formula; space group; method; result
Cu3CrS4; I-42m; DFT-HSE06; computed band gap in one spin channel 2.80 eV
Ru3 Si2 V3; R3m, rhombohedral; DFT-r2SCAN; "nearest-neighbour V–V distance 2.47 angstrom; minimum V–Ru interatomic distance 2.53 angstrom; minimum Ru–Si interatomic distance 2.54 angstrom; minimum V–Si interatomic distance 2.54 angstrom"
Ga8 La3 Pt3; C2/m, monoclinic; DFT-r2SCAN; "color coordinate L* 81; CIE a* 1; b* value 2; C*ab 2"
Bi2 Nb1 Rh2 Y1; Pmn21, orthorhombic; DFT-r2SCAN; B0 117 GPa